## the gas-phase reaction cyclo[C(CH2CH3)CH2CH2CH2CH] → cyclo[C(CH2CH3)CHCH2CHCH] + H2
PBE0-D3(BJ) results
remark: not checked against measurements
reaction enthalpy at 298 K: 114.0 kJ/mol
reaction entropy at 298 K and 1 bar: 115 J/(mol K)

## the gas-phase oxidative addition Ru(CO)3 + H2 → RuH2(CO)3
r²SCAN-D4//ωB97X-D3(BJ) results
remark: the same calculation in ωB97M-V missed its lab check on transition metals' reaction enthalpies
reaction enthalpy at 298 K: -122.4 kJ/mol